HSE06 on r2SCAN geometries run on an extra Ru atom in amorphous Si4O5N2, charge 0, mean over cells' lowest sites (remark: not checked against measurements; a learned potential made the glass) finished: solution energy (against a free Ru atom) = -2.71 eV
PBEsol on r2SCAN geometries run on hafnium mononitride (HfN) [Fm-3m, #225], substitutional silicon impurity at the nitrogen site (SiN), chemical potentials bounded by the elemental phases or spontaneous vacancy formation, competing compounds not considered (remark: not checked against measurements) finished: solution energy (Hf-rich, Si from bulk Si) = 2.56 eV, solution energy (N-rich, Si from bulk Si) = 4.46 eV
HSE06 on r2SCAN geometries run on single Ga atom inserted into an amorphous SiN:H network with 20 at.% H, charge +3, Fermi level at the gap centre, ⟨lowest-energy site⟩ averaged over the simulation cells (remark: not checked against measurements; the glass is a bond-switching model; the glass settled further in some cells; the guest binds to a flaw of the glass in some cells) finished: solution energy (against a free Ga atom) = 1.70 eV
r2SCAN meta-GGA run on Ru atom inserted into amorphous Y2Si2O7, charge +2, Fermi level at the gap centre, ⟨lowest-energy site⟩ averaged over the simulation cells (remark: not checked against measurements; a learned potential made the glass) finished: solution energy (against bulk Ru) = 3.26 eV, solution energy (against a free Ru atom) = -3.01 eV